Simulation summary

PBEsol gives Ta4Mo3 [C2/m, no. 12] an electronic DOS in a window of about ±0.2 eV centered on the Fermi energy of 0.693 states/eV per atom.
HSE06 gives the (100) surface plane of TaCoNi2 [I-4m2, no. 119] (7.2 Å thick) an electronic DOS in a window of about ±0.2 eV centered on the Fermi energy of 0.555 states/eV per atom.
r²SCAN gives the (110) surface plane of Y5AgIn4 [P4/mmm, no. 123] (10.0 Å thick) an electronic DOS in a window of about ±0.2 eV centered on the Fermi energy of 0.690 states/eV per atom.
r²SCAN predicts that the (110) surface plane of Hf3MnN [Cmcm, no. 63] (6.2 Å thick) (remark: doubtful) has an electronic DOS in a window of about ±0.2 eV centered on the Fermi energy of 0.575 states/eV per atom, a spin polarization near the Fermi level of 4.71 % and a max. atomic spin moment ms of 3.973 μ_B.
LDA gives the (001) surface of TiNiCu2 [P4/nmm] (10.4 Å film) an electronic DOS in a window of about ±0.2 eV centered on the Fermi energy of 0.695 states/eV per atom.
r²SCAN+rVV10 gives a free-standing 2D crystal of NbMoSe3Te [Pmn21, no. 31] (2L) an electronic DOS in a window of about ±0.2 eV centered on the Fermi energy of 0.757 states/eV per atom.
HSE06 gives the (11-20) surface plane of NiAs-type titanium monosulphide (11.2 Å thick) an electronic DOS in a window of about ±0.2 eV centered on the Fermi energy of 0.427 states/eV per atom.
rVV10 gives GaSnTe [R-3m, no. 166] an electronic DOS in a window of about ±0.2 eV centered on the Fermi energy of 0.157 states/eV per atom, a Voigt–Reuss–Hill shear modulus of 12.36 GPa, a VRH-averaged elastic modulus E of 32.28 GPa, an elastic tensor component C11 of 48.50 GPa, an elastic tensor component C12 of 20.88 GPa and an elastic tensor component C13 of 17.11 GPa.
HSE06 gives the (311) surface of La2NiGa6 [Fm-3m] (10.6 Å film) an electronic DOS in a window of about ±0.2 eV centered on the Fermi energy of 0.305 states/eV per atom.
optB88-vdW predicts that the (11-20) surface plane of BaSc2S3 [P-3m1, no. 164] (9.5 Å thick) has an electronic DOS in a window of about ±0.2 eV centered on the Fermi energy of 0.656 states/eV per atom.
HSE06 predicts that a (110)-oriented film of NiAlP (approximately 12 Å thick, indexed in the ordered unit cell, with Ga on the outermost Al sites) has an electronic DOS in a window of about ±0.2 eV centered on the Fermi energy of 0.189 states/eV per atom.
MS-B86bl gives the (001) surface plane of titanium monoaluminide [I41/amd, no. 141] (6.6 Å thick) an electronic DOS in a window of about ±0.2 eV centered on the Fermi energy of 0.948 states/eV per atom.
HISS predicts that the (11-20) surface of Zr2GaC [R3m] (6.6 Å film) has an electronic DOS in a window of about ±0.2 eV centered on the Fermi energy of 0.674 states/eV per atom.
MVS predicts that the (100) surface of Ca3Ir2B [C2/c] (13.4 Å film) has an electronic DOS in a window of about ±0.2 eV centered on the Fermi energy of 0.456 states/eV per atom.
optPBE-vdW gives a (010)-oriented film of Ti4Fe2As3 (thickness ≈ 11 Å, indexed as {10-10} in the underlying hexagonal cell, Nb substituted for the outermost Ti) an electronic DOS in a window of about ±0.2 eV centered on the Fermi energy of 0.813 states/eV per atom, a spin polarization near the Fermi level of -31.69 % and a max. atomic spin moment ms of 2.274 μ_B.
r²SCAN+SOC gives WPd3 [Pmmn, no. 59] an electronic DOS in a window of about ±0.2 eV centered on the Fermi energy of 0.611 states/eV per atom.